Computed values

Crystal, Case, Theory, Result
AlBr adsorbed on the Al/Sc-terminated Al₃Sc(111) surface, -, rev-vdW-DF2, shortest Al(adsorbate)–Al(surface) bond length 2.60 Å; aluminum–bromine bond length in the adsorbate 2.29 Å
Al(Me-amd)(C2H5)2 adsorbed on Al-terminated RuAl(100), "Me-amd: N,N'-dimethylacetamidinate", rev-vdW-DF2, "shortest Al(adsorbate)–Al(surface) bond length 2.54 Å; shortest interfacial Al–Ru bond, adsorbate Al to surface Ru 2.60 Å; shortest interfacial C–Al bond, adsorbate C to surface Al 2.27 Å; shortest interfacial N–Al bond, adsorbate N to surface Al 2.07 Å; max. Al-C bond length (adsorbate) 2.20 Å; d_max(C-C) within the adsorbate 1.54 Å"